- Zr5Cr in Cmmm: r2SCAN density of states within about 0.2 eV of the Fermi level 1.178 states/eV per atom, spin polarisation near the Fermi level -12.96 %, largest spin moment on one atom 3.369 μB
- titanium cobalt silicide (TiCo<sub>2</sub>Si<sub>6</sub>) in P-3m1, no. 164, -3% equibiaxial strain in (11-20), other strain components zero: r2SCAN density of states within about 0.2 eV of the Fermi level 0.320 states/eV per atom, mean in-plane stress, positive in tension -13.16 GPa
- magnesium palladium phosphide (Mg<sub>3</sub>Pd<sub>3</sub>P<sub>4</sub>) in P-43m, no. 215: r2SCAN (remark: doubtful) density of states within about 0.2 eV of the Fermi level 0.469 states/eV per atom
- intermetallic CdScAu in P-62m, no. 189, with the lattice vectors of MgScAu: r2SCAN-L density of states within about 0.2 eV of the Fermi level 0.794 states/eV per atom